According to HSE12s, a neutral Cu monovacancy (V_Cu) (4-fold site) in hexagonal cupric sulfide (36 atoms/cell) has a N(E) within ~0.4 eV of EF of 0.283 states/eV per atom.